According to RPBE on r²SCAN+rVV10 geometries, single Mn atom on suspended single-layer 1T-SnS2 with one V_S in the top face (remark: not checked against measurements; assumes that the spin changes freely; a lower state that displaces an atom of the sheet isn't counted) has a ΔE‡ for passage through the sheet from the most stable site of 1.02 eV.
At the rev-vdW-DF2 on r²SCAN+rVV10 geometries level, single Y atom on suspended single-layer 1T-SnS2 with one V_S in the top face (remark: not checked against measurements) shows a ΔE‡ for passage through the sheet from the most stable site of 2.38 eV.
At the RPBE on r²SCAN+rVV10 geometries level, single Ru atom on suspended single-layer 1T-SnS2 with one V_S in the top face (remark: not checked against measurements) shows a ΔE‡ for passage through the sheet from the most stable site of 3.01 eV.
According to RPBE on r²SCAN+rVV10 geometries, one Ru atom on free-standing monolayer GaS with one S vacancy in the upper face (remark: not checked against measurements; the highest hop lies on one face, not in the crossing; leaving the opening costs more) has a ΔE‡ for passage through the sheet from the most stable site of 4.80 eV.
At the HSE06+rVV10 on r²SCAN+rVV10 geometries level, single Mo atom on suspended single-layer 1T-PtS2 with one V_S in the top face (remark: not checked against measurements; assumes that the spin changes freely; leaving the opening costs more; a lower state that displaces an atom of the sheet isn't counted) shows a ΔE‡ for passage through the sheet from the most stable site of 2.27 eV.
According to RPBE on rev-vdW-DF2 geometries, single Cu atom on unsupported 1H-phase TaS2 monolayer with one Ta atom removed (remark: not checked against measurements; leaving the opening costs more) has a ΔE‡ for passage through the sheet from the most stable site of 0.73 eV.
At the rev-vdW-DF2 on r²SCAN+rVV10 geometries level, one Cr atom on free-standing pristine monolayer 1T-PtSe2 (remark: not checked against measurements; may not be converged; assumes that the spin changes freely) shows a ΔE‡ for passage through the sheet from the most stable site of 1.24 eV.
According to RPBE on r²SCAN+rVV10 geometries, one Y atom on a perfect, vacancy-free 1T-PtS2 ML sheet (freestanding) (remark: not checked against measurements) has a ΔE‡ for passage through the sheet from the most stable site of 2.66 eV.